{"formula": "bare Cu(111) surface", "case": "surface Cu atom (bonded to 9 Cu, and to O of the adsorbate; 0.1 Å above the adsorbate-free surface's top heavy atom) beside intact adsorbed acetic acid, surface coverage 1.14 nm⁻²", "xc": "r2SCAN ΔSCF on r2SCAN+rVV10 geometries", "Cu 2p3/2 core-level binding energy relative to E_F (calibrated against one experimental peak) [eV]": 932.45, "Cu 2p3/2 binding energy shift relative to the substrate peak [eV]": -0.35, "initial-state part of BE(Cu 2p3/2) − BE(substrate Cu 2p3/2) [eV]": -0.30, "ΔBE_final(Cu 2p3/2) vs. substrate peak [eV]": -0.05}